First-principles data

* Sc3InGa2N6 [C2/m]: DFT-r2SCAN (remark: doubtful: it includes the strain energy of another functional's geometry) mixing enthalpy with respect to R-3m ScInN2 and R-3m ScGaN2 24.01 meV atom⁻¹